DFT results

At the PBEsol+D3(BJ) level, In substituting for Hg in CdHgZn2Se4 [Pmm2] (1 in 4) (remark: doubtful: it includes the strain energy of another functional's geometry) shows a substitution energy of 0.14 eV.
According to r²SCAN, Cd substituting for Sb (site 2 of 2) in CaRhSb2 [R3m] (1 in 16) (remark: doubtful: it includes the strain energy of another functional's geometry) has a substitution energy of 1.02 eV.
At the rev-vdW-DF2 level, Ge_{Si} in Ru1 Si2 Ta2 [#12] (1 in every 12 substituted) (remark: doubtful: it includes the strain energy of another functional's geometry) shows a substitution energy of 1.02 eV.
According to r²SCAN, As_{N} in N1 Pt1 Rh1 Sr2 [#123] (1 in every 6 substituted) has a substitution energy of 2.13 eV.
According to r2SCAN+rVV10, Co_{Pt} in In4 Mg1 Pt1 [#140] (1 in every 4 substituted) (remark: doubtful) has a substitution energy of 2.29 eV.
According to LDA, Co substituting for Cu in Cu2ZnSnS4 [I-42m] (1 in 8) (remark: doubtful: it includes the strain energy of another functional's geometry) has a substitution energy of 1.00 eV.
According to HSE06, In substituting for Al in Co2Al2Si [P-3m1] (1 in 12) has a substitution energy of 1.36 eV.
At the r2SCAN+D3(BJ)-ATM+SOC level, Ca_{Zr} (12-fold site) in Te4 Zr5 [#87] (1 in every 15 substituted) (remark: doubtful: it includes the strain energy of another functional's geometry) shows a substitution energy of 1.19 eV.
At the PBEsol level, Si substituting for Ga (9-fold site) in LaPt6Ga4 [P-6m2] (1 in 12) shows a substitution energy of -0.59 eV.
At the r²SCAN level, Rh_{Pt} in Al1 Cu1 Pt2 [#123] (1 in every 16 substituted) shows a substitution energy of 0.38 eV.
According to r²SCAN, Ga_{Hg} in Ba2 Hg1 [#139] (1 in every 9 substituted) has a substitution energy of 0.29 eV.
According to PET-OMAD-S (machine-learned potential), Ag_{Au} (next to 2 Au and 10 Cu) in Au3 Cu13 [#38] (1 in every 6 substituted) has a substitution energy of 0.36 eV.